1. HfSiO4 in I41/amd, B on Si's site next to F on O's site, charge +1, spin 1/2, about Cs symmetry, nucleus: O with 1 B at 1.43 Å and 2 Hf at 2.38 to 2.50 Å, with the most spin: r2SCAN on HSE06 geometries (remark: in a test radical the isotropic part was over 25% off the all-electron value) Fermi contact hyperfine coupling a_iso of ¹⁷O -80.8 MHz, ¹⁷O dipolar hyperfine coupling T (A∥ = a_iso + 2T) -98.9 MHz
2. antiparallel CdCl₂/SnSe₂ heterobilayer with AbC BaC stacking (CdCl₂ on top), sites lettered from the bottom, anions in capitals, strained to a common lattice: HSE06 on r2SCAN+rVV10 geometries (remark: not checked against measurements) VBM with respect to the top-side vacuum level (at 0.25 of the way from Γ to M) -6.474 eV, projected weight of the highest-energy valence band state on layer 1 from the bottom 100 %, projected weight of the highest-energy valence band state on layer 2 from the bottom 0.00 %, vacuum-aligned CBM at M (top-side vacuum reference) -5.010 eV, projected weight of the lowest-energy conduction band state on layer 1 from the bottom 99 %, projected weight of the lowest-energy conduction band state on layer 2 from the bottom 1 %
3. α-quartz SiO₂(101̄0) with 7.6 vicinal silanols per nm², etch step (*O)3Si(OH) + H2O(g) → (*O)2Si(OH)2 + *OH (H2O breaking the Si-O back bond, with a neighbouring group of the surface as the proton's relay), 1.31 nm² cell: transition-state theory on RPBE//r2SCAN+rVV10 (remark: r2SCAN+rVV10 missed its lab check on barriers) log10 of the elementary-step rate per free surface site in s⁻¹ from the gas at p = 1 Torr and T = 25 °C -43.9, log10 of the elementary-step rate per free surface site in s⁻¹ from the gas at p = 1 Torr and T = 250 °C -24.6, log10 of the elementary-step rate per free surface site in s⁻¹ from the gas at p = 1 Torr and T = 600 °C -14.3, log10 of the rate constant in s⁻¹ for reaction from the adsorbed state at 25 °C -36.5, log10 of the rate constant in s⁻¹ for reaction from the adsorbed state at 250 °C -15.9
4. amorphous In-Ga-Zn oxide (In:Ga:Zn = 3:2:1), O atom (bonded to 3 In and 1 Ga; to 2 In and 1 Ga without the defect; 3.63 Å from the defect) at interstitial H (charge -1; as H on metal; nearest metals In at 1.8 Å, In at 2.2 Å, Zn at 2.8 Å, In at 3.2 Å and Ga at 3.4 Å): LAK on r2SCAN geometries (remark: such values missed their lab check; a learned potential made the glass; usually not the lowest form at this charge) ¹⁷O quadrupole coupling C_Q (eQV_zz/h) -3.08 MHz
5. interstitial N at the coincidence interface of Si-terminated CoSi2(111) with bcc Ta(110), one solute atom per 1.22 nm², matched at 5:8 surface cells, rotated by 24.7°, Ta strained by 0.5% and -1.5%: r2SCAN meta-GGA (remark: not checked against measurements; an idealized interface, with no sites tried inside the Ta; the conductor would break within itself first) free-surface segregation energy from its most stable form, which pushes one Co off its site into an interstice, in bulk CoSi2 (negative if bound) (solute on the CoSi2 fracture surface) -1.48 eV
6. bare Ir(111), O atom (bonded to H and C, and to Ir of the surface) of intact adsorbed tBuOH, coverage 0.98 per nm²: r2SCAN on r2SCAN+rVV10 geometries ground-state partial charge on O from Bader analysis -1.14 e, QTAIM charge of O in the presence of the core hole, including the hole's charge -0.81 e, ΔN_Bader of the adsorbate (core-hole state minus ground state, overestimates charge transfer) 0.40
7. dysprosium-doped TiO₂ anatase with interstitial hydrogen (1 Dy in place of Ti and 1 H_int in 16 formula units), lowest arrangement found, stress-free, space group Pm, the ideal anatase cell's axes a ≤ b: r2SCAN+rVV10 (remark: not checked against measurements; functionals disagree on whether it's polar; includes local shifts around the defects) average Ti polar off-centering along a 0.000 Å, mean Ti polar displacement ⟨ub⟩ 0.006 Å, average polar displacement of Ti along c 0.005 Å, ionic polarization calculated from formal charges 0.3 μC cm⁻²
8. Ge(100)-(2×1), with one SH and one H on each dimer, and every SH on the same side of the row, etch step (*Ge)2(*GeH)Ge(SH) + HBr(g) → (*Ge)2GeBr(SH) + *GeH2 (HBr breaking the Ge-Ge dimer bond), at a site where one Ge atom starts bonded to S at 2.26, Ge at 2.45, Ge at 2.46, Ge at 2.50 Å, 1.28 nm² cell: ωB97M-V//r2SCAN+rVV10 (remark: r2SCAN+rVV10 missed its lab check on barriers; a lower path may exist) energy barrier from the adsorbed state 1.43 eV, transition-state energy relative to the separated reactants 1.18 eV, Eb,rev 1.26 eV
9. orthorhombic Hf0.5Zr0.5O2(100) on amorphous SiO2, Si atom (bonded to 3 O at 1.60 to 1.63 Å and 1 Si at 2.38 Å; 1.4 Å from the defect's centre; 4.9 Å into the amorphous SiO2 from the interface) at an O vacancy (charge 0; 5.7 Å into the amorphous SiO2 from the interface) in a stack: r2SCAN ΔSCF on HSE06 geometries (remark: atoms' shifts narrowly missed their lab check; one small model of the interface; the alloy is an ordered stand-in; the frozen core made Si's shifts 12% too large in test molecules) EB(Si 2p, with defect) − EB(Si 2p, same atom without defect) -0.83 eV
10. gas-phase dissociative ionization e⁻ + SeMe(tBu) → Se(tBu)⁺ + CH3 + 2 e⁻: CCSD(T)//ωB97X-D3(BJ) (remark: not checked against measurements) thermodynamic threshold (T = 0 K) 11.08 eV
11. aluminum nitride, phosphorus dopant on a nitrogen site (PN), charge +4, atom: P with 2 N at 1.76 to 1.88 Å and 4 Al at 2.16 to 2.57 Å, part of the defect: r2SCAN meta-GGA (remark: metastable, as the same atoms form a lower defect) ground-state q_Bader(P) 0.25 e
12. pre-reaction adduct in the vapor-phase ligand substitution Ta(CH₃)₃Cl₂ + SiH₃N(CH₃)₂ → Ta(N(CH₃)₂)(CH₃)₃Cl + SiH₃Cl, singlet: PBE0-D3(BJ)//ωB97X-D3(BJ) (remark: not checked against measurements) enthalpy minus the summed enthalpies of the isolated reactants, all at 298 K -10.9 kJ mol⁻¹
13. amorphous In-Zn mixed oxide with a molar In-to-Zn ratio of 1:3, O atom (neighbours Zn at 1.87 Å (which has 4 O), Zn at 1.92 Å (4 O), Zn at 1.96 Å (4 O); 3.88 Å from the defect) at an O vacancy holding one H (charge -1; as H on metal; the missing O was bonded to 1 In and 3 Zn; nearest metals In at 1.5 Å, Zn at 1.8 Å, Zn at 1.9 Å, Zn at 2.2 Å and In at 3.3 Å): LAK on r2SCAN geometries (remark: such values missed their lab check; a learned potential made the glass; it may ionize in a larger cell; metals trap two of the electrons, and in HSE06 such forms are almost never as stable as charge +1) ¹⁷O quadrupole coupling C_Q (eQV_zz/h) 3.89 MHz, EFG asymmetry parameter η 0.74
14. amorphous Ga-Zn mixed oxide with a molar Ga-to-Zn ratio of 1:5, O atom (bonded to 4 Zn; 3.09 Å from the defect) at interstitial H (charge -1; as H on metal; nearest metals Zn at 1.6 Å, Ga at 2.6 Å, Zn at 2.7 Å, Zn at 3.0 Å and Ga at 3.0 Å): r2SCAN meta-GGA (remark: such values missed their lab check; a learned potential made the glass; usually not the lowest form at this charge; includes a lasting rearrangement of the glass; the sign means little, as η is near 1) ¹⁷O quadrupole coupling C_Q (eQV_zz/h) 1.30 MHz, EFG asymmetry parameter η 0.90
15. HF on Si-terminated Mo₃Si(110) with 8.9 F atoms per nm² preadsorbed, 1.35 nm² cell: rev-vdW-DF2 (remark: this method missed its lab check on clean surfaces; the surface itself rearranges; it binds differently on the clean surface) ΔE_ads relative to the clean surface (positive = weaker adsorption) -0.64 eV
16. hexagonal germania, interstitial palladium atom (Pdᵢ): HSE06 hybrid DFT (remark: a lower state may be missing; less sure for a partly filled d or f shell; the host's gap may be too narrow; this method missed its lab check) (0/-1) charge transition level above the VBM 5.04 eV, (0/-1) charge transition level below the CBM 0.55 eV